Simulation summary

When trimethylamine adsorbed on methylated amorphous SiO2 (a model of SiOCH), with 2.8 Si-CH3 and 1.4 OH per nm² (1.45 nm² cell, gas at 10 Pa) is calculated with transition-state theory on rev-vdW-DF2//r²SCAN+rVV10 (remark: not checked against measurements; one patch of a glass that a learned potential made; the slab may have a lower form), the log10(equilibrium coverage) of the molecularly adsorbed species at 250 °C, as a fraction of sites and with reactions neglected is -5.2.